{"formula": "InGaS3", "sg": "C2/m", "case": "-2% biaxial strain in the (100) plane", "xc": "PBE", "average volume per atom [A^3/atom]": 23.0}
{"formula": "monoclinic TiSiP2O", "sg": "Cc", "xc": "SevenNet-0 (machine-learned potential)", "Voigt–Reuss–Hill shear modulus [GPa]": 14.33, "Young's modulus (Voigt–Reuss–Hill average) [GPa]": 37.43, "highest zone-center phonon frequency of the computed cell [cm-1]": 743.9, "Poisson's ratio (Voigt–Reuss–Hill average)": 0.306, "v_L (polycrystal) [km s⁻¹]": 4.324, "transverse acoustic velocity v_T in polycrystalline form [km s⁻¹]": 2.285}
{"formula": "tetragonal ordered ZnS0.5Se0.5", "sg": "P-4m2", "case": "ε_biax = +1.5% in the (110) plane, all other strains zero", "xc": "HSE06@PBE", "computed direct band gap [eV]": 2.335}
{"formula": "Mo2Co", "sg": "Fm-3m", "case": "at 4.5 GPa", "xc": "LDA", "average DOS within approximately ±0.2 eV of the Fermi level [states/eV per atom]": 1.196}